## NaCl-type MgO supercell (16 f.u.) with 1 Li substituting for Mg and 1 F substituting for O, lowest arrangement found, stress-free, space group I4mm, pseudocubic axes a ≤ b ≤ c
GGA-PBEsol results
remark: not checked against measurements; includes local shifts around the defects
site-averaged Mg polar displacement δ_a: 0.007 Å
mean Mg polar displacement along the b axis: 0.000 Å
average c-axis polar displacement of magnesium atoms: 0.000 Å
polarization estimated from nominal ionic charges: 0.6 μC/cm²

## rock-salt MgO with 4 B for Mg and 2 Mg vacancies in 16 formula units, lowest arrangement found, stress-free, space group Cm, pseudocubic axes a ≤ b ≤ c
GGA-PBEsol results
remark: not checked against measurements; the rock-salt cell is partly reconstructed; includes local shifts around the defects
site-averaged Mg polar displacement δ_a: 0.084 Å
mean Mg polar displacement along the b axis: 0.127 Å
average c-axis polar displacement of magnesium atoms: 0.217 Å
polarization estimated from nominal ionic charges: 64.6 μC/cm²

## (Y_Mg)_2(V_Mg)_1 in rock-salt MgO, 16-f.u. cell, lowest arrangement found, stress-free, space group C2, pseudocubic axes a ≤ b ≤ c
DFT-LDA results
remark: not checked against measurements; includes local shifts around the defects
site-averaged Mg polar displacement δ_a: 0.000 Å
mean Mg polar displacement along the b axis: 0.008 Å
average c-axis polar displacement of magnesium atoms: 0.008 Å
polarization estimated from nominal ionic charges: 0.5 μC/cm²